First-principles data

With r²SCAN+rVV10, we obtain for C6H14Cl4N4 (Pnnm) a density of states effective mass for electrons of 16 m0, an effective density of states for electrons at room temperature of 1.6e+21 cm⁻³, an energy separation between the two lowest conduction bands of 0.00 eV, a valence-band hole effective mass of 9.0 m0, a hole DOS effective mass of 17 m0 and an effective density of states for holes at room temperature of 1.8e+21 cm⁻³. Calculations on Li2PRbSe4 (I-42m) with r²SCAN+rVV10 yield a density of states effective mass for electrons of 0.57 m0, an effective density of states for electrons at room temperature of 1.1e+19 cm⁻³, an energy separation between the two lowest conduction bands of 1.92 eV, a valence-band hole effective mass of 1.8 m0, a hole DOS effective mass of 2.6 m0 and an effective density of states for holes at room temperature of 1e+20 cm⁻³.